Pb₃S₂Br₂ (C2/m) by PBEsol -> mean electron effective mass 0.30 m_e
XeF₂ (I4/mmm), -0.75% axial strain in the [001] direction by HSE06+D3 -> mean electron effective mass 1.32 m_e
scheelite-type YVO4 (I41/a), -2.4% biaxial strain in the (100) plane by OFR2 (remark: doubtful) -> mean electron effective mass 1.98 m_e
CSe₂ (P4₂/mnm), under an applied pressure of 1 GPa by rVV10 -> mean electron effective mass 0.70 m_e
Pb₄CdS₄Te (I4/m), +1% axial strain in the [100] direction by PBEsol -> mean electron effective mass 0.22 m_e
Sb₃Ga₂P₂As₃ (Cm) by r²SCAN (remark: doubtful: it relaxed to a cell whose proportions differ from the given one's by over 8%) -> mean electron effective mass 0.52 m_e
YBiO₂Se (Cmcm), under biaxial strain of +2.4% in the (100) plane by r²SCAN -> mean electron effective mass 0.52 m_e
InS (Pnnm), +1.5% axial strain in the [100] direction by PBEsol (remark: doubtful: it relaxed to a cell whose proportions differ from the given one's by over 8%) -> mean electron effective mass 0.24 m_e; vs measured: unstrained InS (orthorhombic, Pnnm): electron mass 0.4 m_e
Os2Sb2TeS (P-1), -3.6% uniaxial strain along [010] by r²SCAN -> mean electron effective mass 0.52 m_e
C₁₀H₄N₄S₄ (P2₁/c) by HSE06+D3 -> mean electron effective mass 3.83 m_e
InGa₆Sb₇ (R3) by r²SCAN -> mean electron effective mass 0.02 m_e
MoO₃-II (P2₁/m), sheared by +1.5% between the [100] and [010] axes by r²SCAN (remark: doubtful) -> mean electron effective mass 1.08 m_e
RbZn₂Br₅ (C2) by WC -> mean electron effective mass 0.33 m_e
La2Zr2O7 (C2/m), -1.5% biaxial strain in the (001) plane by PBEsol -> mean electron effective mass 0.54 m_e
WSe2 (P-6m2), +1.5% biaxial strain in the (0001) plane by GFN1-xTB (tight binding) (remark: doubtful: it relaxed to a cell whose proportions differ from the given one's by over 8%) -> mean electron effective mass 0.71 m_e
SrCa₅Se₆ (C2/m) by MGGAC (remark: doubtful) -> mean electron effective mass 0.41 m_e
Ag₂BiGaSe₄ (P-1), ordered P-1 structure by WC -> mean electron effective mass 0.28 m_e
Ca₃SeTe₂ (P-3m1) by rSCAN -> mean electron effective mass 0.38 m_e
Li₂MgCl₄ (Cmmm) by LAK -> mean electron effective mass 0.41 m_e
3R-MoSe₂, -2% axial strain in the [0001] direction by vdW-DF-cx -> mean electron effective mass 0.60 m_e; vs measured: MoSe2 (P63/mmc): electron mass 0.8 m_e (monolayer)
Si₃Ge₂Sn (I-4m2) by OFR2 -> mean electron effective mass 0.29 m_e
GaNbO4 (C2/m), +1.5% uniaxial strain along [100] by LDA -> mean electron effective mass 1.81 m_e
Ti₂PdS₆ (P-1) by HSE06+D3 -> mean electron effective mass 0.40 m_e
CaSnO₂ (Pmmn) by LDA -> mean electron effective mass 0.43 m_e
face-centered cubic Ar by HSEsol (remark: doubtful: the result may owe much to the strain of another method's geometry) -> mean electron effective mass 0.61 m_e; vs measured: electron mass 0.45 m_e (solid, from Wannier series of methyl iodide impurity, impurity absorption spectra)
CdAl₂Se₄ (I-4), same cell size and shape as CdAl₂S₄ by LDA -> mean electron effective mass 0.22 m_e
HfSnO₄ (P-4m2), under an applied pressure of 9 GPa by PBEsol -> mean electron effective mass 0.30 m_e
Bi2WO6 (C2/m), -1% biaxial strain in the (100) plane by r²SCAN -> mean electron effective mass 2.33 m_e
Cd₂HgZnS₄ (Pm), under biaxial strain of -1.5% in the (001) plane by LDA -> mean electron effective mass 0.11 m_e
C8H32B6CrO2 (P21/c) by TASK (remark: not the ground state; doubtful: the run may have ended in a false, metastable or unconverged electronic or spin state) -> mean electron effective mass 8.78 m_e
Ag₂CdZrSSe₃ (Amm2) by PBEsol -> mean electron effective mass 0.65 m_e
CsHgScCl₆ (P312) by SCAN -> mean electron effective mass 1.07 m_e